Crystal; Symmetry; System; Theory; Remark; Result
PbSe; Fm-3m; (110) surface, 17.5 Å slab, with a stepped cut in a cell of 6.18 × 8.74 Å, for the outermost Se atom; r2SCAN; -; "Bader charge -0.92 e; shortest Se-Pb distance 2.862 Å"
carborundum; P6₃mc, hexagonal; lithium interstitial at the 30-degree Si-core basal-plane Shockley partial, 4H polytype, Burgers vector 1/3⟨1-100⟩, line along ⟨11-20⟩, glide plane (0001), core structure: glide set, with its core atoms paired along the line, one defect per 12.3 Å of line; r2SCAN; -; "distance from Li to its nearest atom (in the bulk, charge +1) 1.89 Å; Löwdin charge of Li (in the bulk, charge +1) 0.79 e"
cation-codoped polar orthorhombic Hf₀.₅Zr₀.₅O₂ containing La (6.25% of cation sites) and W (3.12% of cation sites); -; zero pressure, one Zr₁₅Hf₁₄La₂WO₆₄ SQS; r2SCAN+rVV10; -; "effective coordination number of La 6.8; mean bond length of La 2.372 Å; effective coordination number of Hf 6.6; mean bond length of Hf 2.132 Å; effective coordination number of Zr 6.7; mean bond length of Zr 2.147 Å"
amorphous Ga-Zn-O with Ga:Zn = 2:1; -; "O atom (bonded to 3 Ga; 3.58 Å from the defect) at interstitial H (charge -1; as a hydroxyl; nearest metals Ga at 2.4 Å, Zn at 2.5 Å, Zn at 2.7 Å, Ga at 3.2 Å and Ga at 3.2 Å)"; r2SCAN; "not checked against measurements; a learned potential made the glass; metals trap two of the electrons; without the cell's charged background, about 0.2 eV higher per unit of positive charge; with the core hole its sign may differ"; "initial-state O 1s binding-energy shift (relative to its element's mean in the defect-free film) 0.12 eV; initial-state O 1s binding-energy shift (relative to the same atom without the defect) 0.01 eV"
Cl diffusion along the Σ3 (112)[1-10] symmetric tilt grain boundary in fcc Rh; -; -; PBEsol; the same calculation in r2SCAN missed its lab check; "migration barrier of the pair of substitutional Cl and a vacancy on Rh sites (along [1-10]) 1.56 eV; migration barrier of the pair of substitutional Cl and a vacancy on Rh sites (along [11-1]) 1.57 eV; migration barrier of the Cl interstitial or interstitialcy (along [1-10]) 0.37 eV"
amorphous 2:1:2 indium-gallium-zinc oxide; -; "Zn atom (neighbours O at 1.92, 1.96, 2.04 and 2.04 Å; nearest metal Ga at 2.89 Å; 2.39 Å from the defect) at an O vacancy (charge +2; the missing O was bonded to 2 In, 1 Ga and 1 Zn; nearest metals Ga at 2.1 Å, Zn at 2.4 Å, In at 2.4 Å, In at 2.7 Å and Ga at 3.0 Å)"; HSE06 on r2SCAN geometries; "such values missed their lab check; a learned potential made the glass; includes a lasting rearrangement of the glass"; "quadrupole coupling C_Q of ⁶⁷Zn 25.9 MHz; field-gradient asymmetry η 0.65"
the aqueous cleavage of the Si-Br bond of Si(SiH3)3-Br (a cluster model of silicon after a halogen's etch) by OH⁻; -; 4 further explicit waters, etchant at 1 mol/L, an alternative to the lowest path found, associative path; LC-ωPBE-D3(BJ)/SMD//B3LYP-D4; "this method missed its lab check; rough, as a constrained structure stands in for a saddle"; Gibbs energy barrier at 25 °C (largest rise from the reactants or any minimum reached first) 34.3 kJ/mol
supported Pd_2 cluster on 1L HfS₂ (1T polytype); -; lowest-energy isomer identified, without surface reaction; HSE06+D3(BJ)//r2SCAN+rVV10; "the same calculation in r2SCAN+rVV10 missed its lab check; rests on an intact structure that is metastable against reacting with the surface"; "binding energy per atom against isolated adatoms (positive if bound) -0.29 eV; energy to detach one atom as an isolated adatom -0.58 eV; binding energy per atom against free atoms (positive if bound) 2.98 eV"